Calculated properties

We ran HSE06 hybrid DFT on a missing silicon atom adjacent to a phosphorus substitutional on silicon (V<sub>Si</sub>–P<sub>Si</sub>) in HfSiO<sub>4</sub> [I4<sub>1</sub>/amd, #141] (spin-1/2 center with charge 0 and roughly C1 symmetry) and found that its total spin-up minus spin-down population of the Hf atoms is 0.00 electrons, its total spin-up minus spin-down population of the O atoms is 1.00 electrons, its total spin-up minus spin-down population of the P atoms is 0.00 electrons and its total spin-up minus spin-down population of the Si atoms is 0.00 electrons. When Sn on Hf's site next to Zr on Hf's site in monoclinic HfO2 [P21/c] (charge -1, spin 1/2, about C1 symmetry) is calculated with PBEsol on HSE06 geometries (remark: this charge is never the stable one), the total spin-up minus spin-down population of the Hf atoms is 0.10 electrons, the total spin-up minus spin-down population of the O atoms is 0.52 electrons, the total spin-up minus spin-down population of the Sn atoms is 0.35 electrons and the total spin-up minus spin-down population of the Zr atoms is 0.02 electrons. When an yttrium substitutional on zirconium adjacent to a lanthanum substitutional on hafnium (Y<sub>Zr</sub>–La<sub>Hf</sub>) in ordered Hf<sub>0.5</sub>Zr<sub>0.5</sub>O<sub>2</sub> [Pc, #7] (polar orthorhombic polymorph, (001) planes occupied alternately by hafnium and zirconium, defect with net charge -1, electron spin 1/2 and symmetry close to C1) is calculated with r2SCAN on HSE06 geometries (remark: this charge is never the stable one; the defect's images may have set the spin's place), the total spin-up minus spin-down population of the Hf atoms is -0.03 electrons, the total spin-up minus spin-down population of the La atoms is 0.01 electrons, the total spin-up minus spin-down population of the O atoms is 1.03 electrons, the total spin-up minus spin-down population of the Y atoms is 0.00 electrons and the total spin-up minus spin-down population of the Zr atoms is -0.01 electrons.